Calculated properties

| Crystal | Space group | System | Theory | Remark | Result |
|---|---|---|---|---|---|
| α-AlF3 (11-20) | - | reaction AlI2* + F* + SiI4(g) → AlI3* + SiFI3(g) at a top Al atom (originally bonded to 5 F), in-plane supercell area: 1.39 nm2 | HSE06-D3(BJ)//r²SCAN+rVV10 | not checked against measurements; a state may be metastable | reaction energy ΔE for taking up the ligand 0.63 eV |
| hydroxylated wurtzite ZnO(0001) with 5.6×10¹⁴ cm⁻² bridging OH groups | - | reaction OH* + N2H4 → NHNH2* + H2O (surface group's replacement), 1.08 nm² simulation cell | transition-state theory on rev-vdW-DF2//r²SCAN+rVV10 | not checked against measurements; a more strongly bound state lies off this path; the polar slab has an unscreened field; the product isn't quite the equation's; the products lie above the transition state | log10 of the surface reaction rate constant in s⁻¹, starting from the adsorbed state, at 100 °C 10.9; log10 of the surface reaction rate constant in s⁻¹, starting from the adsorbed state, at 200 °C 11.2; log10 of the surface reaction rate constant in s⁻¹, starting from the adsorbed state, at 300 °C 11.4; log10 of the surface reaction rate constant in s⁻¹, starting from the adsorbed state, at 400 °C 11.5 |
| niobium trialuminide | I4/mmm | Al-site Cd, energetically preferred site among the inequivalent ones | r2SCAN | - | Cd Bader charge -0.93 e; local magnetic moment on Cd 0 Bohr magnetons; relaxation volume 5.6 Å³; minimum Cd-Al distance 2.73 angstrom; minimum Cd-Nb distance 2.94 angstrom |
| undercoordinated O with one Si neighbor near the interface of amorphous SiO2 on monolayer MoS2 | - | 0.8 Å into the a-SiO2 from interface 2 | HSE06+D3(BJ) | one site in one model; includes a wider rearrangement of the stack; this method missed its lab check | +1/-1 transition energy above the valence-band top of single-layer MoS2 0.86 eV |
| interstitial Si near the interface of HfO2/SiO2 on Si(001) | - | 1.3 Å into the amorphous HfO2 from interface 2, the first interface of SiO2 with HfO2, bonded to 1 Hf + 3 O at charge +2, bonded to 3 O + 1 Si at charge 0 | HSE06 | one site in one model; includes a wider rearrangement of the stack; its depth differs with its charge; this method missed its lab check | +2/+1 CTL with respect to the VBM of Si 1.00 eV; separation of the Si conduction-band bottom from the +2/+1 charge-state transition level, E_CBM − ε 0.13 eV; Fermi level above the amorphous SiO2 VBM at which charge states +2 and +1 have equal formation energy 4.50 eV; thermodynamic transition level (+2/+1), energy below the conduction band minimum of amorphous SiO2 2.97 eV; Fermi level above the amorphous HfO2 VBM at which charge states +2 and +1 have equal formation energy 4.19 eV; thermodynamic transition level (+2/+1), energy below the conduction band minimum of amorphous HfO2 1.36 eV |
| Ge(100)-(2×1), with one Cl on each dimer atom | - | Hf atom (in C8H24HfN4; bonded to 4 N, and to Cl of the surface) of reacted Hf(NMe2)4 (turned into C8H24ClHfN4 (with Cl from the slab, on Ge)), coverage 0.78 per nm² | r²SCAN on r²SCAN+rVV10 geometries | other products may be lower | initial-state Bader charge of Hf (no core hole) 2.33 e; final-state partial charge on Hf from Bader analysis, including the charge of the core hole 2.31 e; extra electrons in the adsorbate's Bader volumes with the core hole relative to the ground state (overestimate of charge transfer) 0.23 |
| formation of neutral [Fe(C6H4O2)(H2O)4] and H⁺ from the [Fe(C6H5O2)(H2O)4]⁺ cation in water | - | ligand, in any protonation state: catecholate | r²SCAN-D4/SMD//B3LYP-D4 with 12 explicit outer waters | the same calculation in ωB97M-V/SMD missed its lab check; the method's mean absolute error on like measurements is 2.6 log units | acid dissociation exponent at 25 °C 2.4 |
| Mo(OH)F5 + H2O → Mo(OH)2F4 + HF (gas-phase protonolysis) | - | - | CCSD(T)//ωB97X-D3(BJ) | the same calculation in ωB97M-V missed its lab check on transition metals' reaction enthalpies | enthalpy of reaction at 298 K 1.9 kJ/mol |
| aqueous-phase ligand exchange [Ba(H2O)9]²⁺ + C3H2O4²⁻ → [Ba(C3H2O4)(H2O)8] + H2O | - | ligand, in any protonation state: malonate | PBE0-D3(BJ)/SMD//B3LYP-D4 with no outer waters | the same calculation in ωB97M-V/SMD missed its lab check; the method's mean absolute error on like measurements is 10.0 log units | log₁₀ K_bind (25 °C) 4.9 |
| molybdenum | Im-3m | ordered Be-for-Mo substitution (1 per 16 Mo sites), neutral Mo15Be supercell, space group Pm-3m, uniaxial tension along [100], transverse stresses relaxed | r2SCAN | - | deformation energy ΔE at 13.8% strain in tension 220.5 meV atom⁻¹; deformation energy ΔE at 15% strain in tension 249.0 meV atom⁻¹ |
| Ti-for-Sc substitution at the Σ3 (112)[1-10] STGB of L1₂-ordered Al3Sc | - | 1.22 solutes per nm² of boundary | LAK + Landauer transport | the same calculation in r2SCAN missed its lab check on pure metals' clean boundaries; may not be converged | solute contribution to the specific grain boundary resistance 0.040 fΩ m²; AR 1.81 fΩ m²; average probability of electron reflection 50.5 %; Landauer conductance per unit cross-sectional area 0.2782 ×10¹⁵ S/m² |
| P on Sc sites at the coincidence-matched interface of Si-terminated 3C-SiC(111) with Al3Sc(111) | - | minimum-energy site, areal solute density 1/1.16 nm⁻², commensurate 4:13 surface cells, θ = 13.9°, ε(SiC) = 4.1%, 4.1% | r2SCAN | an idealized interface, with no sites tried inside the SiC | d_min(P-Si) at the P solute 2.22 angstrom; d_min(P-Al) at the P solute 2.57 angstrom; Bader charge of the phosphorus solute -1.91 e; Hirshfeld magnetic moment on the P solute atom 0.00 Bohr magnetons; volume of the Voronoi polyhedron around the P solute 16.5 Å³ |